Simulation summary

ZnSn2Sb3 (zinc tin antimonide) (P-4m2, tetragonal)
functional: r2SCAN+rVV10
volume per atom: 26 Å3/atom

Y3CoO6 (R-3), temperature: 300, grain: 20
functional: r2SCAN
largest eigenvalue of κ_lat (r2SCAN, phonon BTE, T = 300 K): 12.83 W m⁻¹ K⁻¹
average lattice thermal conductivity κ_L at 300 K without isotope scattering (Boltzmann transport equation, r2SCAN): 11.65 W m⁻¹ K⁻¹
Γ_4ph/Γ_total of heat-carrying phonons at 300 K (r2SCAN, BTE): 1.9 %
phonon MFP at 50% of cumulative κ_L at 300 K from the Boltzmann transport equation with r2SCAN: 111.5 nm
lattice thermal conductivity along the a axis at 300 K from the Boltzmann transport equation with r2SCAN: 12.83 W m⁻¹ K⁻¹
κ_lat,b (300 K, BTE, r2SCAN): 12.83 W m⁻¹ K⁻¹

ZnTiN2 (Pna21)
functional: G0W0@r2SCAN (with r2SCAN's spin-orbit coupling added)
calculated lowest direct energy gap at the G0W0 level including spin–orbit interaction: 4.10 eV
calculated minimum direct gap minus fundamental gap from G0W0 with spin-orbit coupling: 0.44 eV

wurtzite SiC
functional: a calculation of effective masses (r2SCAN on HSE06's structure, without spin-orbit coupling)
remark: or more
minimum energy separation to the next conduction band for states near the CBM: 5.00 eV
CB to CB+1 separation ΔE at the CBM k-point: 5.00 eV

Ag6In (R-3), (41-50) surface
functional: r2SCAN
γ_surf: 0.9 J/m^2

calcite-type GaBO3 (R-3c)
functional: r2SCANh
net magnetic moment μ: 0.0 μ_B/atom

SrCu2GeS4 (P3221)
functional: an optimally tuned hybrid (PBE-based)
optimally tuned α_SR: 26.1 %
spread Ω of the Wannier function used in the optimal tuning: 0.73 Å²

La10Si8O3 (P6/mmm)
functional: r2SCAN+rVV10
heat of formation: -1.5 eV atom⁻¹

Mo3B2 (molybdenum boride) (P4/mbm, tetragonal)
functional: linear response in r2SCAN
electron-phonon coupling constant: 0.666

hexagonal TaSi2, (0001) surface plane
functional: r2SCAN
γ_surf: 2.5 J/m^2

S3 Sb2 (R-3m, rhombohedral)
functional: HSE06+D3
calculated bandgap energy: 0.6 eV
experiment: S3 Sb2 (Pnma): band gap = 1.7 eV (0 K)

Mg2TaN3 (magnesium tantalum nitride) (Cmc2_1, orthorhombic)
functional: r2SCAN
largest eigenvalue of κ_lat (r2SCAN, phonon BTE, T = 300 K): 37.53 W m⁻¹ K⁻¹

Ba3Zn2Sb4 (barium zinc antimonide) (C2/m, monoclinic)
functional: r2SCAN+rVV10
heat of formation: -0.9 eV atom⁻¹

galena (PbS) (Fm-3m, cubic)
functional: HSE06
calculated min. direct gap: 0.80 eV
experiment: smallest direct gap = 0.41 eV (rocksalt, 300 K)

As4 K2 Si1 Zn3 (C222, orthorhombic), temperature: 300, mass of: K, mass: 5.4
functional: Boltzmann equation in r2SCAN, with K's mass set to 5.4
directionally averaged κ_L at 300 K from the r2SCAN phonon BTE with one element's mass altered: 2.00 W m⁻¹ K⁻¹
maximum directional κ_L at 300 K from the r2SCAN phonon Boltzmann transport equation with one element's mass modified: 2.61 W m⁻¹ K⁻¹
lowest directional κ_L at 300 K (r2SCAN, phonon BTE, mass of one element altered): 0.81 W m⁻¹ K⁻¹
ratio of κ_ph along the most conductive direction to that along the least conductive at 300 K with one element assigned a different mass (Boltzmann transport, r²SCAN meta-GGA): 3.21
isotopically pure average lattice thermal conductivity at 300 K (r2SCAN, BTE, one element's mass changed): 2.01 W m⁻¹ K⁻¹
mean fractional linewidth ⟨Γ/ω⟩ at T = 300 K from the phonon BTE (r2SCAN, one element assigned a different mass): 4.42 %

HfTa3Si2 (hafnium tantalum silicide) (Fmm2, orthorhombic), (100) surface plane
functional: r2SCAN
vacuum work function: 4.5 eV